DFT results

Crystal & Space group & System & Theory & Result \\
\hline
δ′-dititanium nitride(101) slab & - & film thickness 11.2 Å & HISS & E$_{vac}$ − E$_{F}$ 2.69 eV \\
ScFe3 & R-3m & Al substituting for Fe (site 2 of 3), 2.78% Al & DFT-r2SCAN & a-axis length 4.978 angstrom; lattice parameter c 23.96 angstrom; average nearest-neighbor distance at the 6-coordinate dopant site 2.489 angstrom; relative change in mean atomic volume 0.389 % \\
Co5Ga4Al & P4/mmm & - & HSEsol & D(E) averaged from about 0.2 eV below to about 0.2 eV above E$_{F}$ 0.254 states/eV per atom \\
Na$_{2}$O$_{4}$Pd$_{3}$ & Immm, no. 71 & - & r²SCAN+rVV10 & calculated widest band gap in the vicinity of the Fermi level 0.611 eV; calculated electronic gap between occupied and empty levels 0.611 eV \\